Calculated properties

* zinc-blende GaAs [F-43m], As on Ga's site next to B on Ga's site, charge 0, Cs symmetry: PBEsol at r2SCAN's lattice average B–As bond length (4 bonds of the defect B, 64-site supercell, single k-point) 2.138 Å